First-principles data

When phosphorus on the silicon site complexed with phosphorus on the silicon site in Si2N2O (space group Cmc2_1) (charge +1, spin 1/2, about C1 symmetry, nucleus: P with 3 N at 1.66 to 1.67 Å, part of the defect and with the most spin) is calculated with hybrid DFT (HSE06) (remark: this charge is never the stable one; the isotropic part lacks core polarization), the isotropic ³¹P hyperfine coupling constant is 3493 MHz and the ³¹P anisotropic hyperfine coupling constant b (A∥ = a + 2b) is 178 MHz.

When interstitial hydrogen complexed with silicon on the gallium site in GaP (charge +1, spin 1/2, about C3v symmetry, nucleus: P with 1 Si at 2.24 Å and 3 Ga at 2.38 to 2.41 Å, 4.31 Å from the atom with the most spin, mean of 3 alike) is calculated with hybrid DFT (HSE06) (remark: this charge is never the stable one; the isotropic part lacks core polarization), the isotropic ³¹P hyperfine coupling constant is 7.90 MHz and the ³¹P anisotropic hyperfine coupling constant b (A∥ = a + 2b) is 7.27 MHz.

We ran PBEsol on HSE06 geometries on phosphorus on the carbon site complexed with chlorine on the carbon site in 4H-SiC (4H polytype, charge -1, spin 1/2, on the hexagonal site of C and the quasi-cubic site of C, about C1 symmetry, nucleus: P with 4 Si at 2.10 to 2.15 Å, part of the defect, 4.85 Å from the atom with the most spin) (remark: probably depends on the cell's size; the isotropic part lacks core polarization; in a test radical the isotropic part was over 25% off the all-electron value) and found that its isotropic ³¹P hyperfine coupling constant is -0.47 MHz and its ³¹P anisotropic hyperfine coupling constant b (A∥ = a + 2b) is 0.09 MHz.

When yttrium on the hafnium site complexed with phosphorus on the silicon site in HfSiO4 (space group I4_1/amd) (charge -1, spin 1/2, about C1 symmetry, nucleus: P with 4 O at 1.58 to 1.68 Å, part of the defect and with the most spin) is calculated with DD-PBE0 on HSE06 geometries (remark: this charge is never the stable one; the isotropic part lacks core polarization), the isotropic ³¹P hyperfine coupling constant is 2868 MHz and the ³¹P anisotropic hyperfine coupling constant b (A∥ = a + 2b) is 136 MHz.